Hf$_{2}$WO$_{6}$ [C2, #5] by HSE06 → formation energy -2.6 eV/atom